Calculated properties

Q: What does AM05 give for the (110) orthorhombic MnCoPdNi surface (Pmm2, no. 25) (8.6 Å film)?
A: The density of states N(E) averaged over approximately EF ± 0.2 eV is 0.992 states/eV per atom, the spin polarization P close to the Fermi level is -50.94 % and the largest single-site spin moment (m_max) is 3.775 μB.

Q: What does PBE give for the (001) orthorhombic CoAl6 surface (Immm, no. 71) (9.8 Å film)?
A: The density of states N(E) averaged over approximately EF ± 0.2 eV is 0.314 states/eV per atom.

Task: estimate the LDA result for the (010) orthorhombic TaW surface (Cmmm, no. 65) (13.9 Å film).
Answer: density of states N(E) averaged over approximately EF ± 0.2 eV 0.833 states/eV per atom

Task: estimate the LDA result for monoclinic Ti2SiGe (C2/m, no. 12).
Answer: density of states N(E) averaged over approximately EF ± 0.2 eV 0.568 states/eV per atom and average electron speed at the Fermi level 3.362 10⁵ m/s